Simulation summary

Within r2SCAN+rVV10, c-CeO₂(100) (fluorite, Fm-3m, free-standing slab, 6 cation layers) (surface loading of 3 H₂O for every 29 Å² of each face) (remark: not checked against measurements) is found to have a surface excess stress parallel to the cell edge of length 5.43 Å (positive values indicate tension) of -0.83 N/m, a surface stress ⊥ 5.43 Å cell edge (+ tensile, − compressive) of -0.89 N/m and a magnitude of the surface shear stress along the 5.43 Å cell edge of 0.06 N/m.